Simulation summary

Rb$_{4}$MnGe$_{2}$O$_{7}$ (P$\bar{1}$)
functional: r²SCAN
magnetization M: 0.36 μB per atom

MnGa2S4, sheet
functional: PW91
magnetization M: 0.63 μB per atom

LaRu$_{2}$BiO$_{6}$ (R32)
functional: r²SCAN
magnetization M: 0.20 μB per atom

Fe2Co3Cu3 (P4mm), +3.6% biaxial strain in the (001) plane
functional: PBE
magnetization M: 1.26 μB per atom

CaMgCrO$_{4}$ (Fmm2)
functional: PBE
remark: not the ground state
magnetization M: 0.00 μB per atom

VS$_{2}$ (Imma)
functional: AM05
magnetization M: 0.31 μB per atom

CsCl-type NiMn
functional: PBEsol
magnetization M: 2.15 μB per atom

Fe14CoNi (Cmmm), +1% biaxial strain in the (001) plane
functional: PBE
magnetization M: 2.29 μB per atom

VFe$_{2}$Co (P4/mmm)
functional: PBEsol
remark: doubtful
magnetization M: 1.08 μB per atom

rutile VO$_{2}$ (P4$_{2}$/mnm)
functional: PBE
magnetization M: 0.33 μB per atom

Cu$_{2}$MnSn (Cmcm), ε$_{biax}$ = -1.5% in the (100) plane
functional: PBEsol
magnetization M: 0.81 μB per atom
lab value: unstrained Cu2MnSn (L21, Fm-3m): saturation moment per atom = 1.03 μB (spontaneous magnetisation at 4.2 or 5 K)

K$_{3}$PtFeO$_{4}$ (Cmcm)
functional: PBE+U
magnetization M: 0.00 μB per atom

Ni$_{2}$TiO$_{4}$ (Fd$\bar{3}$m)
functional: WC
magnetization M: 0.57 μB per atom

Ag$_{2}$NiSn (Fm$\bar{3}$m), with the lattice vectors of Cu$_{2}$NiSn
functional: LDA
magnetization M: 0.00 μB per atom

Cr$_{2}$Nb$_{2}$C$_{3}$Si (P3m1), ε$_{biax}$ = +1% in the (0001) plane
functional: PBEsol
remark: doubtful
magnetization M: 0.20 μB per atom

CoAlNi (P3m1)
functional: LDA
magnetization M: 0.28 μB per atom